Compound & Space group & Case & Functional & MLIP-predicted lowest ω_opt(Γ) (< 0 if imaginary) [cm⁻¹] & ω_max(Γ) (MLIP, no LO-TO splitting) [cm⁻¹] & Lowest phonon frequency at cell-doubling wavevectors from a machine-learning potential (negative if imaginary) [cm⁻¹] & MLIP minimum phonon frequency ω_min (negative if imaginary, otherwise 0) [cm⁻¹] & MLIP maximum phonon frequency [cm⁻¹] & Mean phonon frequency ⟨ω⟩ (MLIP) [cm⁻¹] \\
\hline
trigonal SrNi7 & P-3 & element: Sr & a learned potential, harmonic, on a structure that the potential relaxed and DFT didn't & 19 & 301 & 5 & 0 & 310 & 187 \\